{"compound": "reactant-side complex (gas-phase oxidative addition, RhCl3 + SiHCl3 → RhH(SiCl3)Cl3)", "system": "spin-zero state", "method": "ωB97X-D3(BJ)", "r(Rh–Cl) for the extra bond linking the two reactants [Å]": 2.55, "Mayer bond order of the additional Rh–Cl bond between the two reactants": 0.33, "total Hirshfeld charge of the reactant 1 fragment [e]": -0.29}